DFT results

SiCl4* on Ni/Si-terminated NiSi(111)
functional: rev-vdW-DF2
maximum Cl-Si bond length within the adsorbate: 2.04 Å